r²SCAN predicts that Al₂CS(001) surface in I4̄2d (a half layer of Al termination above CS) has an outward relaxation of surface Al atoms relative to the slab center of -0.41 angstrom.
r²SCAN+rVV10 with HSE06 band edges predicts that a vacancy on the N sublattice in C₁₀H₆N₂O₄ in P1̄ (Wyck. 2i, x/a = 0.42, y/b = 0.03, z/c = 0.19) has an unpaired electron number in the q = +1 state of 0.00, an unpaired electron number in the q = 0 state of 1 and an unpaired electron number in the q = -1 state of 0.00.
HSE06 gives Sr₂SnSbAs(100) surface in P2₁/m (SnSb termination above Sr, from the bulk band edges) a conduction band minimum below the vacuum level of 3.33 eV.
r²SCAN+rVV10 with HSE06 band edges predicts that Eu on Ba's site in rock-salt BaS in Fm-3m (in the growth that favours it most) (remark: further charges may be stable) has a formation energy (charge +3, Fermi level at VBM) of -0.14 eV, a formation energy (charge +1, Fermi level at VBM) of -1.11 eV and a formation energy (charge 0, Fermi level at VBM) of 0.15 eV.
r²SCAN gives the (10-1) surface of Ca2FePtO6 in P21/c (ending in 2 O over O) an E_vac − E_F of 5.57 eV.
PBE0 predicts that a Si dopant on a Hf site neighboring a vacancy on the Hf sublattice in HfZrO₄ (HZO) in Pc (chemically ordered alloy) (remark: the host may rearrange around Si_Hf–v_Hf(0); the host may rearrange around Si_Hf–v_Hf(-1)) has a (0/-1) thermodynamic transition level above the valence band edge of 2.15 eV.
r²SCAN with HSE06 band edges predicts that a vacancy on the Zr sublattice in reidite (zirconium silicate) (remark: further charges may be stable) has an unpaired electron number in the q = +2 state of 0.00, an unpaired electron number in the q = +1 state of 1, an unpaired electron number in the q = 0 state of 0.00, an unpaired electron number in the q = -3 state of 1 and an unpaired electron number in the q = -4 state of 0.00.
r²SCAN with HSE06 band edges gives a Li dopant on a Mg site in cubic magnesium stannide (defect formation energy minimized over growth conditions) a formation energy (charge 0, Fermi level at VBM) of 0.11 eV and a formation energy (charge -1, Fermi level at VBM) of 0.12 eV.
r²SCAN with HSE06 band edges gives a Ni dopant on a Ca site in CaAg₂O₄ in I4₁/a a (+2/+1) thermodynamic transition level above the valence band edge of 0.59 eV, a (+2/+1) thermodynamic transition level below the conduction band edge of 1.89 eV, a (+1/0) thermodynamic transition level above the valence band edge of 1.10 eV and a (+1/0) thermodynamic transition level below the conduction band edge of 1.38 eV.
r²SCAN predicts that a neutral vacancy on the Cu sublattice in L12 PdCu₃ in Pm3̄m (Cu-rich regime) has an unrelaxed E_form of 1.28 eV and a change in total magnetization of 0.0 Bohr magnetons.
r²SCAN with HSE06 band edges gives Sr on In's site in bixbyite In2O3 in Ia-3 (site 8a at 0 0 0) a FWHM at 300 K of the luminescence from electron capture by a centre of charge 0 of 0.56 eV.
r²SCAN with HSE06 band edges gives a vacancy on the Se sublattice in Zn₈TeSe₇ in F4̄3m (24g (0.5, 0.25, 0.25)) (remark: further charges may be stable) a (+2/0) thermodynamic transition level above the valence band edge of 1.09 eV and a (+2/0) thermodynamic transition level below the conduction band edge of 1.04 eV.
r²SCAN+U+rVV10 gives NiSnBr₆ in P3̄1c a χ (monolayer) of 4.87 eV, a monolayer total magnetic moment of 2 μB per formula unit, an out-of-plane distance between a layer's outermost nuclei of 2.99 angstrom, a single-layer strain on separation from the parent crystal of 0.2 %, a d_interlayer (bulk) of 6.20 angstrom and a min. interlayer contact length of 3.83 angstrom.
r²SCAN gives Zr₃PbO(010) surface in Cmcm (a half layer of Pb termination above 2 Zr) an E_vac − E_F of 4.37 eV.
r²SCAN+U gives Ag₂VF₆(001) surface in P4₂/mnm (Ag termination above 2 F) a scalar surface stress ½ Tr f (positive if tensile) of 0.5 N/m.
r²SCAN+rVV10 gives Sr₃Te₂Se(101̄0) surface in P3̄m1 (Sr (out of SrTe) termination above Te (out of SrTe) and SrSe, from the bulk band edges) a conduction band minimum below the vacuum level of 0.91 eV.
HSE06 predicts that Zr₂O(AsO₄)₂(001) surface in C2/m (ZrO₃ termination above OAs, from the bulk band edges) has an ionisation energy of 7.78 eV.
r²SCAN+rVV10 gives the (100) surface of KCdCl₃ (potassium cadmium trichloride) in Pnma (Cl termination above K) an energy of occupied surface states above the valence band maximum of 0.66 eV and a scalar surface stress ½ Tr f (positive if tensile) of 0.2 N/m.
r²SCAN gives a Sr dopant on a Hf site neighboring an Y dopant on a Hf site in monoclinic hafnia in P2₁/c (remark: the host may rearrange around Sr_Hf–Y_Hf(-1)) a metastable (-1/-2) thermodynamic transition level above the valence band edge of 1.07 eV.
r²SCAN+rVV10 gives vacancy-ordered double perovskite rubidium hexachlorozirconate(110) surface (a half layer of Cl termination above Rb₂ZrCl₂) a scalar surface stress ½ Tr f (positive if tensile) of 0.0 N/m.
r²SCAN predicts that Br migration by the interstitial mechanism in SiC in P63mc (4H, charge -1) has a migration barrier within the (0 0 1) plane of 0.98 eV and an upper-bound estimate of the three-dimensional migration energy barrier of 1.80 eV.
r²SCAN with HSE06 band edges predicts that interstitial O in In2TiO5 in Pnma has a zero-phonon line for electron capture in charge state -1 of 1.85 eV, an E_rel (e⁻ capture at q = -1) of 1.31 eV, a mean phonon energy ħω for electron capture at q = -1 of 61 meV, a Huang–Rhys factor (lower bound) for electron capture in the -1 charge state of 21.6 and a classical CC-diagram barrier to nonradiative electron trapping by a defect of charge -1 of 0.05 eV.
HSE06 gives a Be dopant on an Al site neighboring a Be dopant on an Al site in wurtzite aluminum nitride in P6₃mc (remark: the host may rearrange around Be_Al–Be_Al(+1)) a binding energy of the complex (energy cost of separating the pair) for p-type limit, E_F = E_v of 1.04 eV.
r²SCAN gives the (10-14) surface of LiTaF6 in R-3 (ending in half a plane of F over half a plane of F and LiTaF2) an energy of occupied surface states above the valence band maximum of 0.56 eV, an energy of the lowest unoccupied surface state below the CBM of 0.16 eV and a scalar surface stress ½ Tr f (positive if tensile) of 0.1 N/m.